the reaction BOC(CH3)(CHC(CH3)(O))* → acac* + B* on Rh(100), acac: acetylacetonate / rev-vdW-DF2 (remark: not checked against measurements) / reaction energy (each species adsorbed separately) 0.23 eV